Simulation summary

Compound & Symmetry & Method & Remark & Formation energy [eV per atom] \\
\hline
ordered PtGe$_{0.25}$Si$_{0.75}$ & Pm & r2SCAN+rVV10 & doubtful: it includes the strain energy of another functional's geometry & -0.6 \\
TiVGe2Si2 & F222 & PET-OMAD-S (machine-learned potential) & - & -0.5 \\
ordered Hf$_{0.5}$Ti$_{0.5}$N & C2/m & SevenNet-l3i5 (machine-learned potential) & - & -1.7 \\
Sc5GaN6 & P-3m1 & DFT (r2SCAN) & - & -1.8 \\